Hf₀.₅Zr₀.₅O₂:Sm (Pca2₁, 12.5% cation-site substitution, 3.12% of O sites vacant for charge balance), no applied stress, random alloy modelled by one Hf₁₄Zr₁₄Sm₄O₆₂ SQS, single-domain, axis convention: 1 the longest axis, 3 parallel to P on the fluorite-referenced branch / r2SCAN+rVV10 (remark: the polar phase is strongly distorted; functionals disagree widely) / clamped-ion piezoelectric constant e33 0.41 C/m² / internal-strain part of the piezoelectric constant e33 -0.33 C/m²
gas-phase electron-impact dissociative ionization SnF₂I + e⁻ → I⁺ + SnF₂ + 2e⁻ / CCSD(T)//ωB97X-D3(BJ) (remark: not checked against measurements) / thermochemical threshold energy at 0 K 10.70 eV
gas-phase reaction Cu(acac)2 + NH3 → Cu(NH2)(acac) + Hacac, acac: acetylacetonato / r2SCAN-D4//PBE0-D3(BJ) (remark: not checked against measurements) / reaction enthalpy at 298 K 100.7 kJ/mol
AlI₂ + NiCl₂ → AlClI₂ + NiCl reaction with all species adsorbed on Al/Ni-terminated NiAl(110) / harmonic transition-state theory on optB88-vdW//rev-vdW-DF2 (remark: the same calculation in rev-vdW-DF2 missed its lab check on barriers; a pose with a barely broken bond is lower; further bonds break past the saddle) / log10 of the backward rate constant in s⁻¹ (300 °C, per site at unit coverages) 8.9
Al-terminated γ-TiAl(110) surface reaction TiF₄* + Al(CH₃CH(CH₂)CH₃)2* → TiF₃* + Al(CH₃CH(CH₂)CH₃)2F* / harmonic transition-state theory on optB88-vdW//rev-vdW-DF2 (remark: the same calculation in rev-vdW-DF2 missed its lab check on barriers; no saddle was found on the path) / log10 of the forward rate constant in s⁻¹ (200 °C, per site at unit coverages) 8.6 / log10 of the forward rate constant in s⁻¹ (300 °C, per site at unit coverages) 9.5 / log10 of the forward rate constant in s⁻¹ (400 °C, per site at unit coverages) 10.2 / log10 of the backward rate constant in s⁻¹ (300 °C, per site at unit coverages) 13.0
SiHMe3 adsorbed on bare β-Ga2O3(010), coverage 0.73 per nm², reacted: split into SiC3H9 (on O) and H (on Ga), 1 Si-H bond opened / HSE06-D3//r2SCAN+rVV10 (remark: not checked against measurements; the surface is metastable, as it has a lower form; other products may be lower) / reactive adsorption energy from the gas (negative if exothermic) -3.15 eV
reactant complex of the gas-phase reaction Al(CH3CH(CH3)O)(CH3)2 + cyclo[NHSiH2NHSiH2] → Al(NHSiH2NHSiH2OCH(CH3)2)(CH3)2, singlet; second reactant: a molecular model of a silazane ring of two Si; surface modeled: silicon nitride / ωB97X-D3(BJ) / total Hirshfeld charge on the first reactant's atoms -0.25 e
antipolar o-HfO₂ (Pbca) with Ce substituted at 25% of the cation sites, stress-free, Hf₂₄Ce₈O₆₄ SQS supercell, one configuration / DFT (LDA) / shortest edge of the pseudocubic cell 5.083 Å / middle edge of the pseudocubic cell 5.111 Å / longest edge of the pseudocubic cell 5.241 Å